Ag3BiSe4 (silver bismuth selenide) in P-43m by PET-MAD-S 1.6 (machine-learned potential) -> vL (polycrystal) 2.960 km s⁻¹, aggregate shear-wave velocity VS 1.085 km s⁻¹, Debye temperature from elastic constants 120.1 K
In3GaSe4 in P3m1, -2.4% uniaxial strain along [11-20] by rev-vdW-DF2 (remark: doubtful: the gap is so narrow that the bands may be inverted) -> average electron effective mass 0.06 m₀
HfTi5C4 (hafnium titanium carbide) in P3m1, at 16 GPa by r²SCAN -> theoretical energy gap 0.00 eV
Au2InSn4 intermetallic in R-3m by r2SCAN+SOC -> volume per atom 25.5 Å³/atom
β-Mn-type Al2Mo3C, +1.6% uniaxial strain along [111] by SG4 -> DOS within ~0.4 eV of EF 0.678 states/eV per atom
Hg4MgS4Se in Imm2 by PET-MAD-S 1.6 (machine-learned potential) -> Voigt–Reuss–Hill shear modulus 14.26 GPa, VRH Young's modulus 39.27 GPa, VRH Poisson's ratio 0.377, vL (polycrystal) 3.317 km s⁻¹, aggregate shear-wave velocity VS 1.472 km s⁻¹, Debye temperature from elastic constants 166.7 K
Mn3FePt4 in P4/mmm by HSE06 (remark: not the ground state; doubtful: the cell isn't fully relaxed) -> net magnetic moment μ 2.26 μB per atom
NbRu5Al4 intermetallic in P4/mmm by MS-B86bl -> volume per atom 13.9 Å³/atom
TiNb5Al2 in P-4m2 by SevenNet-l3i5 (machine-learned potential) -> Voigt–Reuss–Hill shear modulus 52.58 GPa, VRH Young's modulus 140.6 GPa, second-order elastic constant C11 221.3 GPa, second-order elastic constant C12 109.3 GPa, second-order elastic constant C13 100.2 GPa, second-order elastic constant C33 228.0 GPa
Sc2CdGeO5 in P3m1 by HSE06 -> onset of the high-absorption region (α ≥ 10/μm) 3.173 eV, reflectance R at λ = 589 nm 17.42 %, n at 589 nm 2.433, optical constant k at λ = 589 nm 0.000, n at 193 nm 2.602, optical constant k at λ = 193 nm 1.458
Ag2HfTeO6 in Fm-3m by HSE06 -> volume per atom 12.4 Å³/atom
Hf2Ge (hafnium germanide) in I4/mcm, +1.6% biaxial strain in the (110) plane by LDA -> strain energy 8.196 meV per atom, mean in-plane stress (negative in compression) 4.518 GPa